DFT results

PBEsol ΔSCF on r2SCAN+rVV10 geometries run on fluorinated wurtzite ZnO(10-10), with 11.9 F per nm², surface Zn atom (bonded to 3 O and 2 F; 1.4 Å below the adsorbate-free surface's top heavy atom) beside intact adsorbed EtSH, coverage 0.75 per nm² (remark: its lab check passed, but had no case like this; the surface is metastable, as it has a lower form; its calibration, in a metal, may not carry over; a bond of the surface opens) finished: binding energy Eb of the zinc 2p3/2 level with respect to the vacuum level of the surface without adsorbates (calibrated to one measured line) = 1027.78 eV